crystal & system & theory & remark & ν̃_harm [1/cm] & ω_harm (D in place of H) [1/cm] \\
\hline
amorphous SiO2 with 4.1 OH per nm² & band of the bend of OH bonded to Hf and Si (the lower in wavenumber of 2 such; one mode per cell) at the reacting site after the step (O)2HfCl2* + H2O → (O)2HfCl(OH)* + HCl (earlier: HfCl4 binds at O-H and loses Cl as HCl, then the grafted group loses Cl as HCl to another O-H), 1.5 nm² cell & r2SCAN+rVV10 & such values missed their lab check in r2SCAN+rVV10; one small patch, and a learned potential made the glass; the product may have lower forms; less sure, as it couples to atoms that were held & 511 & 386 \\